Computed values

compound & symmetry & system & method & remark & result \\
\hline
CdBeS2 & I-42d & (102) surface, ending in S over Cd2Be2S2, from the bulk band edges & HSE06 & - & ionization energy 6.8 eV \\
CuZn$_{2}$AlSe$_{4}$(110) slab & I$\bar{4}$2m & Zn$_{2}$Se$_{2}$ termination above CuAlSe$_{2}$, from the bulk band edges & r²SCAN & - & ionization energy 5.5 eV \\
beta-Ni$_{2}$As$_{2}$O$_{7}$(111) slab & - & O termination above O and Ni & r2SCAN+U & - & out-of-plane displacement of outer oxygen atoms (positive away from the slab centre) -0.09 Å \\
B-Ta$_{2}$O$_{5}$ & C2/c & Er atom occupying a Ta lattice site & HSE06 & further charges may be stable; 4f levels left out & acceptor ionization energy (0/−1) 1.10 eV; (0/−1) defect level below the bottom of the conduction band 3.60 eV; (−1/−2) defect level above the top of the valence band 1.13 eV; (−1/−2) defect level below the bottom of the conduction band 3.57 eV \\